Relaxed structures from a DFT study of In on Hf's site near the interface of amorphous HfO2 on amorphous In3GaZn2O8

They can include metastable forms and reference structures, such as a clean host or a free molecule. Learned potentials proposed many of the starting structures, and made any amorphous part.

A periodic cell (Ga20Hf79In61O320Zn40, net moment 1 μB), relaxed in HSE06:
520
Lattice="11 11 0 -11 11 0 0 0 26.6804" pbc="T T T"
O 4.342 5.78 0.32
In 1.718 9.243 0.27
O 4.342 16.785 0.329
In 1.718 20.244 0.263
O -5.949 11.024 0.521
O 5.043 11.033 0.535
O -7.524 8.291 0.718
O 3.479 8.288 0.716
Ga 0.832 4.075 0.753
Ga 0.828 15.08 0.757
O -0.492 5.392 0.919
O -0.494 16.398 0.913
In -1.357 1.822 0.956
In -1.371 12.829 0.954
O 0.408 7.783 1.118
Zn -5.924 12.881 1.105
Zn 5.063 12.89 1.114
O 0.405 18.787 1.11
O -3.966 5.308 1.429
Zn -4.1 7.391 1.423
Zn 6.899 7.396 1.42
O -3.969 16.309 1.422
O -3.573 9.679 1.475
O 7.43 9.675 1.466
O -2.146 7.357 1.566
O -2.147 18.357 1.552
In -1.393 9.399 1.793
In -1.389 20.4 1.789
O 0.605 2.586 1.912
O 0.696 10.213 1.899
In -9.091 11.944 1.925
In 1.895 11.944 1.948
O 0.601 13.593 1.914
O 0.698 21.218 1.893
O 1.942 5.066 1.963
In -6.146 9.522 1.957
In 4.848 9.524 1.961
O 1.937 16.071 1.969
In 3.661 6.527 2.101
In 3.658 17.532 2.107
Zn -3.784 11.411 2.329
Zn 7.216 11.415 2.303
In -2.104 16.279 2.35
In -2.102 5.272 2.357
Ga 0.733 6.458 2.402
O -7.433 13.152 2.435
O 3.557 13.155 2.44
Zn -5.06 15.133 2.442
Zn 5.939 15.136 2.448
Ga 0.731 17.468 2.401
O -1.764 11.416 2.481
O 9.235 11.413 2.483
O -4.549 13.288 2.51
O 6.447 13.289 2.516
O -1.823 3.211 2.773
O -5.623 7.63 2.76
O 5.377 7.63 2.755
O -1.826 14.218 2.764
O -7.89 10.413 2.919
O 3.108 10.409 2.926
Zn 3.026 3.821 3.268
O 2.118 7.362 3.261
Zn 3.023 14.825 3.275
O 2.114 18.371 3.261
O 4.606 5.041 3.438
O 4.603 16.043 3.444
O 5.764 10.709 3.549
O -5.241 10.706 3.558
O -0.51 5.984 3.657
In 1.52 9.251 3.693
O -0.514 16.988 3.652
In 1.522 20.262 3.693
O -0.758 9.102 3.883
Zn -6.802 11.844 3.858
Zn 4.206 11.846 3.851
O -0.754 20.102 3.879
In 0.005 3.342 4.008
Zn 7.769 13.446 3.975
Zn -3.227 13.455 3.97
In 0.004 14.35 4.001
O -3.11 5.631 4.243
O -3.113 16.635 4.235
O 0.654 1.275 4.318
O 0.656 12.277 4.303
In -1.07 11.121 4.522
In 9.93 11.118 4.529
In -5.249 6.587 4.668
In 5.753 6.586 4.662
In -1.782 7.393 4.67
In -1.778 18.396 4.674
O 1.849 3.996 4.752
O 1.845 14.996 4.76
O -3.738 8.104 4.871
O 7.264 8.104 4.865
O -3.005 11.685 4.934
O 7.997 11.681 4.944
In -4.385 9.941 5.334
In 6.615 9.941 5.325
O -7.542 12.306 5.522
O 3.457 12.313 5.51
O -1.203 3.672 5.638
O -1.212 14.667 5.628
O 3.813 6.905 5.668
O -9.172 9.31 5.742
O 1.825 9.294 5.739
O -3.947 14.107 5.676
O 7.059 14.1 5.686
O 3.811 17.91 5.676
Ga -2.919 15.664 5.848
Ga -2.915 4.658 5.856
In 2.592 5.256 6.223
In 2.593 16.257 6.23
O -6.274 9.706 6.335
O 4.72 9.706 6.318
In -9.484 12.087 6.265
In 1.514 12.1 6.252
O -4.688 5.523 6.356
O -4.689 16.525 6.353
Ga -7.67 8.472 6.518
Ga 3.331 8.466 6.51
O -0.368 11.013 6.523
O 10.629 11.011 6.536
O -1.115 7.907 6.551
O -1.108 18.918 6.551
Ga -6.751 11.401 6.935
Ga 4.244 11.401 6.918
In -3.387 12.437 6.939
Zn -5.496 14.603 6.883
Zn 5.504 14.598 6.89
Zn 0.298 9.154 6.976
In 7.613 12.425 6.952
Zn 0.308 20.156 6.991
O -3.569 10.373 7.208
O 7.417 10.361 7.206
O -5.44 12.577 7.406
O 5.555 12.57 7.399
O -2.183 16.309 7.435
O 3.83 4.265 7.499
O -2.187 5.293 7.452
O 1.011 5.491 7.486
O 3.833 15.269 7.506
O 1.005 16.494 7.482
In -0.435 3.951 7.666
In -0.442 14.952 7.655
O 0.839 2.228 7.92
Ga -1.856 7.023 7.942
O -8.274 11.265 7.927
O 2.72 11.268 7.909
O 0.838 13.232 7.908
Ga -1.85 18.035 7.941
O -1.933 2.299 8.07
O -1.935 13.297 8.064
Zn -4.653 6.055 8.179
O 2.802 8.097 8.238
Zn -4.637 17.054 8.177
O 2.787 19.106 8.243
In -0.719 11.566 8.561
In 10.286 11.563 8.575
O -3.466 7.544 8.736
O 7.54 7.543 8.742
O -4.666 15.088 8.814
O 6.331 15.084 8.816
O 0.459 9.752 8.86
O 0.464 20.753 8.877
Zn 1.467 6.703 8.979
Zn 1.465 17.704 8.979
In -3.963 9.642 9.088
In 7.026 9.644 9.089
O -0.595 7.004 9.289
Zn 2.132 12.918 9.342
O -0.589 18.015 9.289
Zn -5.565 12.33 9.422
Zn 5.426 12.31 9.416
Zn -8.876 12.921 9.361
In 4.304 4.462 9.548
In -8.406 9.767 9.547
In 2.603 9.764 9.525
O -5.946 10.398 9.57
O 5.014 10.38 9.573
In 4.304 15.463 9.561
O -1.975 10.044 9.74
O 9.025 10.032 9.734
O 7.29 12.248 9.736
In -2.988 3.344 9.757
O -0.98 4.221 9.791
O -5.745 6.426 9.837
O 5.266 6.417 9.836
O -3.706 12.298 9.774
In -2.989 14.361 9.778
O -0.993 15.223 9.768
O 3.989 13.445 9.876
O -7.018 13.45 9.886
O 2.653 16.652 10.244
O 2.657 5.644 10.252
Ga -0.51 8.787 10.253
Ga -0.509 19.793 10.277
O -0.587 1.19 10.523
O -0.584 12.194 10.508
O 1.325 8.029 10.703
O -8.693 11.442 10.746
O 2.313 11.43 10.727
O 1.326 19.035 10.739
Ga -1.215 5.888 10.778
Ga -1.211 16.893 10.764
In -4.015 7.04 10.995
In 6.997 7.041 11.007
In 3.768 7.171 11.139
O 1.642 2.956 11.184
O -3.006 5.255 11.172
O -4.333 9.067 11.175
O 6.638 9.059 11.158
O 1.664 13.951 11.154
O -2.996 16.257 11.188
In 3.748 18.18 11.156
O -1.848 7.646 11.317
In -2.473 11.589 11.272
In 8.519 11.56 11.261
O -1.841 18.647 11.332
O 3.568 9.137 11.543
O -7.407 9.158 11.512
Ga -5.818 10.127 11.533
Ga 5.159 10.117 11.537
In -0.398 3.019 11.583
In -0.372 14.02 11.558
O -2.495 2.691 11.78
Zn -10.254 11.368 11.847
Zn 0.752 11.36 11.818
O -2.459 13.72 11.821
In -7.443 12.907 11.919
In 3.555 12.91 11.906
O 4.047 4.053 12.114
In 2.031 4.769 12.11
O -0.213 9.67 12.07
O 4.059 15.066 12.086
In 2.038 15.771 12.1
O -0.108 16.199 12.103
O -0.229 20.686 12.081
O -0.134 5.22 12.164
O -5.571 11.883 12.23
O 5.42 11.876 12.219
O -5.603 6.748 12.553
O 5.387 6.739 12.551
In 1.306 8.31 12.779
In 1.26 19.294 12.825
Zn -2.975 4.197 12.911
O 8.049 10.681 13.037
Zn -2.913 15.233 12.961
In -1.896 8.779 13.071
O -2.909 10.706 13.056
O -0.151 12.491 13.134
In -1.899 19.766 13.113
O -0.171 1.512 13.157
O 2.579 6.586 13.166
O 2.606 17.603 13.158
Ga 4.983 5.079 13.275
Ga 4.954 16.099 13.278
O -8.372 12.01 13.57
O 2.642 11.986 13.552
O -5.789 9.859 13.674
O 5.212 9.852 13.675
O -0.317 7.481 13.85
O -4.587 15.116 13.837
O 6.376 15.113 13.825
O 1.316 14.884 13.923
O 1.229 3.932 13.95
Zn -5.145 8.046 13.99
Zn 5.857 8.038 13.998
O -0.339 18.578 13.958
O -3.282 7.748 14.109
O -3.299 18.69 14.099
Hf -4.642 11.43 14.216
Hf 6.355 11.43 14.197
Zn 3.379 10.345 14.323
Zn -7.62 10.361 14.322
In 0.022 16.566 14.29
O -1.818 4.596 14.417
Hf -0.04 5.572 14.364
O 2.224 8.76 14.644
O -1.871 15.727 14.559
Hf 1.194 2.031 14.684
O -8.766 8.772 14.669
Zn -1.209 11.701 14.657
Zn 9.785 11.747 14.697
Hf 1.217 13.015 14.652
O 4.298 5.298 14.999
O 4.284 16.302 15.011
O -5.769 12.943 15.119
O 5.206 12.944 15.109
Hf 3.118 6.99 15.336
O 0.479 10.919 15.381
O -10.503 10.977 15.391
O -2.931 11.544 15.394
O 8.064 11.509 15.38
Hf 3.102 17.995 15.364
Zn -2.722 6.725 15.58
O -0.546 13.418 15.609
Zn -2.735 17.643 15.561
O -0.554 2.458 15.662
O -6.128 7.974 15.68
O 4.862 7.993 15.685
O 1.47 5.917 15.816
Hf -5.186 14.932 15.807
Hf 5.799 14.916 15.79
O 1.412 16.975 15.883
O -1.002 5.958 16.248
O -5.127 10.769 16.183
O 5.866 10.789 16.179
O 2.458 13.338 16.236
O -8.538 13.382 16.233
O -7.868 10.726 16.28
O 3.131 10.7 16.282
Hf -1.745 3.874 16.438
O -4.078 5.478 16.398
O 7.466 13.844 16.411
Hf -1.667 14.824 16.425
O -4.181 16.538 16.446
O -3.5 13.887 16.45
Hf 1.371 9.737 16.672
Hf -9.626 9.755 16.661
O -1.22 16.976 16.706
Hf -6.663 12.22 16.846
Hf 4.323 12.218 16.843
O 7.595 8.011 17.05
O -3.362 7.956 17.071
Hf -5.197 8.945 17.197
Hf 5.78 8.99 17.187
O 2.467 7.831 17.266
Hf 7.774 11.947 17.315
Hf -3.216 11.956 17.325
O 4.596 14.432 17.349
O 2.527 18.854 17.306
O -0.216 8.306 17.387
O -6.367 14.418 17.358
O -0.17 19.345 17.382
O 0.142 4.131 17.599
Hf 0.634 6.426 17.636
O 0.175 15.084 17.601
O -1.541 10.726 17.684
O 9.459 10.712 17.653
Hf 0.647 17.463 17.717
Hf 2.026 3.329 17.911
Hf 2.069 14.334 17.9
O -1.754 2.104 18.237
O -2.36 4.684 18.216
O -1.738 13.141 18.247
O -2.318 15.754 18.193
O -5.06 12.291 18.316
O 5.932 12.304 18.315
Hf -1.959 19.829 18.302
Hf -3.919 6.042 18.357
O -5.686 7.407 18.445
Hf -1.968 8.835 18.351
Hf -4.021 17.158 18.355
O 5.302 7.433 18.456
O -6.505 9.909 18.529
O 4.478 9.929 18.54
O -3.783 10.045 18.526
O 7.212 10.067 18.53
O -9.71 10.7 18.463
O 1.291 10.693 18.472
O 2.179 5.201 18.712
O -7.638 12.893 18.679
O 3.37 12.888 18.686
O 2.189 16.193 18.744
O 0.899 2.156 19.125
O 0.926 13.161 19.141
Hf -0.515 0.583 19.216
Hf -0.496 11.581 19.23
O -4.951 15.796 19.31
O 5.979 15.819 19.327
Hf -0.944 3.697 19.431
Hf -7.397 8.155 19.361
Hf 3.597 8.186 19.418
Hf -5.758 14 19.446
O -0.309 5.899 19.51
O -2.646 7.215 19.505
Hf 5.236 14.011 19.453
Hf -0.843 14.678 19.467
O -0.302 16.846 19.545
O -2.642 18.216 19.485
O 1.473 18.71 19.729
O 1.508 7.749 19.771
O -0.975 9.517 19.999
Hf -5.101 10.706 20.039
Hf 5.9 10.72 20.04
O -0.987 20.513 19.973
Hf -8.505 11.681 20.082
Hf 2.506 11.695 20.101
O -4.178 13.434 20.515
O 6.82 13.451 20.518
Hf 1.531 5.798 20.633
O -1.166 1.959 20.697
O -2.285 4.515 20.73
O 3.636 6.579 20.654
O -8.295 9.709 20.719
O -6.487 12.047 20.724
O 4.517 12.056 20.737
O -1.141 12.952 20.709
O -2.279 15.482 20.679
Hf 1.545 16.793 20.665
O 3.616 17.6 20.678
O 2.718 9.732 20.758
O -5.925 9.054 20.915
O 5.068 9.051 20.914
O 0.487 4.012 21.035
O -10.363 11.198 20.995
O 0.646 11.198 21.009
Hf -1.694 6.355 21.14
O -6.699 14.707 21.14
O 0.515 14.989 21.07
Hf -1.705 17.333 21.125
Hf 0.703 9.092 21.207
O 4.291 14.706 21.155
Hf 0.692 20.087 21.179
O -3.672 10.647 21.391
O 7.313 10.65 21.404
O -8.697 12.936 21.711
O 2.307 12.928 21.737
O 0.108 6.995 21.889
O 0.099 17.984 21.882
Hf -3.5 14.494 21.986
Hf 7.493 14.498 22
Hf 0.321 2.16 22.07
O -2.949 7.616 22.109
Hf 0.328 13.134 22.107
O -2.95 18.607 22.096
Hf 4.392 5.503 22.231
Hf 4.399 16.508 22.235
O -4.586 5.219 22.392
O -4.587 16.215 22.373
O 2.261 5.649 22.531
Hf -7.101 9.143 22.585
Hf 3.908 9.155 22.61
Hf -6.845 13.155 22.645
O 2.267 16.645 22.557
Hf -2.79 9.53 22.673
Hf 8.213 9.522 22.664
Hf 4.159 13.164 22.665
O 1.969 8.573 22.832
O -0.773 9.412 22.805
O 1.956 19.571 22.808
O -0.771 20.412 22.787
O -2.146 16.338 23.047
O -2.139 5.363 23.078
O -6.802 11.041 23.114
O 4.208 11.051 23.131
O -4.802 13.37 23.249
O -2.102 2.621 23.277
O -6.206 7.382 23.276
O 4.804 7.382 23.272
O 6.199 13.37 23.264
O -2.098 13.615 23.272
O 4.039 4.055 23.631
O 4.047 15.064 23.644
O 0.6 0.688 23.714
O 0.609 11.678 23.736
O 0.426 3.257 23.814
Hf -3.726 6.591 23.807
Hf 1.352 6.874 23.823
O 0.429 14.249 23.832
Hf -3.731 17.583 23.791
Hf 1.353 17.884 23.83
O 8.621 10.911 24.246
O -3.715 8.649 24.274
O 7.29 8.642 24.263
O -2.379 10.917 24.252
Hf -1.281 15.22 24.55
Hf -1.28 4.221 24.553
O -7.788 12.834 24.556
O 3.216 12.841 24.575
Hf -0.486 10.253 24.701
Hf -3.462 12.706 24.664
Hf 7.545 12.704 24.671
Hf -0.48 21.258 24.681
O -7.253 9.211 24.844
O -0.059 5.917 24.912
O 3.76 9.214 24.852
O -4.862 11.2 24.931
O 6.143 11.2 24.946
O -0.063 16.918 24.9
O -5.235 5.817 25.007
O 5.764 5.808 24.996
O 2.818 6.316 25.039
O 2.81 17.324 25.057
O 0.592 8.514 25.246
O 0.595 19.517 25.236
Hf 1.172 1.911 25.252
Hf -6.87 11.125 25.257
Hf 4.134 11.131 25.274
Hf 1.174 12.908 25.276
O -2.962 3.512 25.48
O -2.574 6.248 25.483
O -2.964 14.512 25.472
O -2.568 17.238 25.458
Hf 3.851 4.343 25.6
Hf -6.504 7.406 25.591
Hf 4.499 7.4 25.588
Hf 3.848 15.35 25.611
Hf -3.704 9.908 26.082
Hf 7.307 9.899 26.073
O -0.145 0.578 26.185
O -0.404 3.126 26.208
O -1.7 9.158 26.221
O -0.152 11.579 26.201
O -0.411 14.13 26.212
O -1.693 20.155 26.211
O 2.163 3.52 26.275
Zn -4.24 4.688 26.308
O 2.16 14.524 26.285
Zn -4.242 15.686 26.302
Hf -0.968 7.115 26.367
O -5.735 14.194 26.404
O 5.263 14.201 26.415
Hf -0.971 18.116 26.358
O -8.616 11.3 26.502
O 2.379 11.299 26.511
O -4.954 8.316 26.564
O 6.053 8.31 26.552
O -3.047 11.973 26.619
O 7.964 11.968 26.624
